Calculated properties

PBEsol ΔSCF on HSE06 geometries run on SiO₂ (nitrided) on SiC (4H polytype, polar planes), C atom (bonded to 2 H at 1.09 to 1.10 Å and 2 Si at 1.91 to 1.97 Å; bonded to the added H; 1.3 Å into the amorphous SiO2 from the interface at the Si face (0001) of 4H-SiC) at interstitial H (charge -1; 1.5 Å into the amorphous SiO2 from the interface at the Si face (0001) of 4H-SiC) in a stack (remark: atoms' shifts narrowly missed their lab check; one small model of the interface; includes a wider rearrangement of the stack; atoms move off their sites; includes this model's interface dipole) finished: C 1s core-level shift relative to the mean binding energy inside defect-free 4H-SiC = -0.24 eV, C 1s ΔBE (initial-state part, ref. mean BE inside 4H-SiC without the defect) = -0.84 eV, C 1s final-state shift with respect to the mean line in the interior of pristine 4H-SiC = 0.60 eV
HSE06 ΔSCF on r²SCAN+rVV10 geometries run on amorphous HfO2 with 6.7 F per nm², C atom (bonded to 3 H and Al; C-Al 1.93 Å) of intact adsorbed AlMe2Cl, coverage 0.84 per nm² (remark: not checked against measurements; one small patch, and a learned potential made the glass; the surface is metastable, as it has a lower form) finished: C 1s core-level shift (CLS) referenced to C coordinated by 3 H and Al in the free AlMe2Cl molecule = -1.64 eV
r²SCAN ΔSCF on r²SCAN+rVV10 geometries run on α-cristobalite SiO2(101) with 2.4 OSiMe3 and 2.4 OH per nm², C atom (in a molecule with no bond to the surface; bonded to H and 2 C; one of 5 alike) of intact adsorbed SiPh(OMe)3, coverage 0.61 per nm² (remark: not checked against measurements; one of several forms of this termination) finished: core-level C 1s binding-energy shift (relative to C bonded to H and 2 C in gaseous SiPh(OMe)3, a mean over 5 such atoms) = -0.16 eV, initial-state part of the C 1s shift (relative to C bonded to H and 2 C in gaseous SiPh(OMe)3, a mean over 5 such atoms) = 0.34 eV, final-state (screening) part of the C 1s shift (relative to C bonded to H and 2 C in gaseous SiPh(OMe)3, a mean over 5 such atoms) = -0.50 eV
r²SCAN ΔSCF on r²SCAN+rVV10 geometries run on pristine α-Al₂O₃(0001), C atom (bonded to 2 H, N and C; 3.3 Å above the adsorbate-free surface's top heavy atom; one of 2 alike) of intact adsorbed Ta(NtBu)(NEt2)3, coverage 0.73 per nm² (remark: not checked against measurements; partly dissociated, with a bond stretched by over 18%) finished: core-level C 1s binding-energy shift (relative to C bonded to 2 H, N and C in gaseous Ta(NtBu)(NEt2)3, a mean over 6 such atoms) = -0.08 eV, initial-state part of the C 1s shift (relative to C bonded to 2 H, N and C in gaseous Ta(NtBu)(NEt2)3, a mean over 6 such atoms) = 0.81 eV, final-state (screening) part of the C 1s shift (relative to C bonded to 2 H, N and C in gaseous Ta(NtBu)(NEt2)3, a mean over 6 such atoms) = -0.89 eV